Within r²SCAN on rescaled PBEsol geometries, a suspended (111)-oriented film, 2.2 nm in thickness, of Co [Fm-3m] (11 monolayers) (remark: not checked against measurements) is found to have an E − E_bulk per atom at 0 K of 0.144 eV/atom and an excess energy normalized by the nominal surface area at 0 K of 2.38 J/m². Within PBEsol on rescaled r²SCAN geometries, a free-standing 1.89 nm thick (111) film of Al3Sc [Pm-3m] (8 atomic layers) (remark: not checked against measurements) is found to have an E − E_bulk per atom at 0 K of 0.157 eV/atom and an excess energy normalized by the nominal surface area at 0 K of 1.40 J/m². A suspended (100)-oriented film, 1.05 nm in thickness, of AlIr [Pm-3m] (7 atomic layers, symmetric Al termination) was studied in RPBE on rescaled r²SCAN geometries (remark: not checked against measurements), where its per-atom excess energy E_exc vs. bulk (0 K, extra atoms vs. Al metal) equals 0.243 eV/atom and its excess energy per unit nominal surface area at 0 K with metallic aluminum as the reference for surplus atoms equals 1.49 J/m². A freestanding NW (wire axis ∥ [100], D = 1.48 nm) of Pt [Fm-3m] (45-atom repeat unit) was studied in r²SCAN on rescaled PBEsol geometries (remark: not checked against measurements), where its E − E_bulk per atom at 0 K equals 0.573 eV/atom and its excess energy normalized by the nominal surface area at 0 K equals 2.23 J/m². A free-standing 1.05 nm thick (110) film of RhAl [Pm-3m] (5 atomic layers) was studied in RPBE on rescaled r²SCAN geometries (remark: not checked against measurements), where its E − E_bulk per atom at 0 K equals 0.264 eV/atom and its excess energy normalized by the nominal surface area at 0 K equals 1.64 J/m². A suspended (110)-oriented film, 2.24 nm in thickness, of W [Im-3m] (10 monolayers) was studied in PBEsol on rescaled r²SCAN geometries (remark: not checked against measurements), where its E − E_bulk per atom at 0 K equals 0.315 eV/atom and its excess energy normalized by the nominal surface area at 0 K equals 3.58 J/m². A free-standing 0.44 nm thick (111) film of Ir [Fm-3m] (2 atomic layers) was studied in RPBE on rescaled r²SCAN geometries (remark: not checked against measurements), where its E − E_bulk per atom at 0 K equals 0.859 eV/atom and its excess energy normalized by the nominal surface area at 0 K equals 2.10 J/m². A suspended (110)-oriented film, 4.99 nm in thickness, of AlCo [Pm-3m] (25 monolayers) was studied in r²SCAN on rescaled PBEsol geometries (remark: not checked against measurements), where its E − E_bulk per atom at 0 K equals 0.068 eV/atom and its excess energy normalized by the nominal surface area at 0 K equals 2.43 J/m².